Computed values

crystal & space group & system & functional & remark & result \\
\hline
amorphous GaZnO_x (Ga/Zn = 5/1) & - & H atom (neighbours Ga at 1.55 Å (which has 3 O); nearest O at 2.48 and 2.59 Å) at an O vacancy holding one H (charge +1; as H on metal; the missing O was bonded to 3 Ga; nearest metals Ga at 1.6 Å, Ga at 2.0 Å, Ga at 3.0 Å, Ga at 3.1 Å and Zn at 3.3 Å) & LAK on r2SCAN geometries & such values missed their lab check, which had only other elements; a learned potential made the glass; includes a lasting rearrangement of the glass & C_Q(²H) 0.078 MHz; asymmetry parameter of the nuclear quadrupole interaction 0.17 \\
gas-phase proton-transfer reaction Al(CH₃)(OH)Cl + H₂O → Al(OH)₂Cl + CH₄ & - & - & ωB97X-D3(BJ) & - & Δ‡S at 298 K and 1 bar (singlet PES, referenced to separated reactants) -151.4 J/(mol K); change in zero-point energy on going from the free reactants to the singlet transition state -0.7 kJ/mol \\
monoclinic Al1 Cu1 & C2/m & Fᵢ-V_Cu pair, vacancy on the 2a Cu site, cell with β = 125° & LAK + defect scattering theory & not checked against measurements & isotropic average of the dilute-limit defect resistivity per at.% 9.81 μΩ cm per at.% \\
Si-O hydrolysis of SiF₃-OZr(OH)₃ (Zr silicate cluster) aided by H₃PO₄(aq) & - & 3 further explicit waters, etchant at 1 mol/L, associative path & ωB97M-V/SMD//B3LYP-D4 & this method missed its lab check; the metal has fewer neighbors than in many solids, so may react far more easily than its film; the metal may hold too few waters; forms with a further bridge, which can be much lower, were left out & activation free energy at 25 °C (largest rise from the reactants or any earlier minimum, on or off the pathway) 42.7 kJ/mol; log10 of the Eyring rate constant per bond (s⁻¹) at 25 °C and 1 M etchant 5.3 \\
amorphous oxide with a metal composition of In:Ga:Zn = 3:1:1 & - & O atom (neighbours Zn at 1.91 Å (which has 4 O), In at 2.08 Å (5 O), In at 2.15 Å (5 O); 2.53 Å from the defect) at interstitial H (charge -1; as H on metal; nearest metals In at 1.9 Å, In at 2.2 Å, Ga at 2.8 Å, Zn at 2.9 Å and In at 2.9 Å) & r²SCAN & such values missed their lab check; a learned potential made the glass; usually not the lowest form at this charge & NQCC C_Q for ¹⁷O 4.58 MHz; asymmetry parameter of the nuclear quadrupole interaction 0.42 \\
gaseous GeBr2 & - & name: dibromogermylene & G0W0@ωB97X-D3(BJ)//ωB97X-D3(BJ) & not checked against measurements & negative of the energy of occupied level 8 relative to vacuum, counted from the highest, degenerate levels grouped 23.9 eV; negative of the energy of occupied level 9 relative to vacuum, counted from the highest, degenerate levels grouped 24.5 eV \\
hexagonal Re & P6₃/mmc & iron on a rhenium site at an I2-type (0001) stacking fault & r²SCAN & - & iron Bader net charge at the nearest site to the fault plane 0.26 e; d_min(Fe–X) at the site nearest the fault plane, X = any neighboring atom 2.705 Å; QTAIM charge of Fe at a site remote from the fault 0.25 e; Fe nearest-neighbour distance far from the fault plane 2.701 Å; relaxation volume at a bulk-like site far from the fault plane -2.8 Å3 \\
clean (10-10)-oriented AlN surface & - & reaction B(C2H5)3(g) → B(C2H5)2* + C2H5* (dissociative adsorption; B(C2H5)2 goes to the N atom and C2H5 to the Al atom) at two top atoms that face each other across a trough (bare Al and bare N), 1.23 nm² cell & transition-state theory on HSE06-D3(BJ)//r2SCAN+rVV10 & r2SCAN+rVV10 missed its lab check on barriers & log10 of the rate constant (s⁻¹) for reaction from the adsorbed state at 1100 °C 12.1; log10 of the rate constant (s⁻¹) for reaction from the adsorbed state at 1350 °C 12.3; log10 of the rate constant (s⁻¹) for reaction from the adsorbed state at 1600 °C 12.4 \\